Calculated properties

r2SCAN predicts that the (10-14) surface of Zr3Ru4In (space group R-3m) has a work function of 3.90 eV.

r2SCAN predicts that an Ag₂Mg₁₀Y(001) slab (space group #69) has a work function of 3.39 eV.

r2SCAN gives a FeIr₃(111) slab (space group #139) a work function of 4.92 eV.

r2SCAN gives a BiHg₈(1-21) slab (space group #2) a work function of 4.19 eV.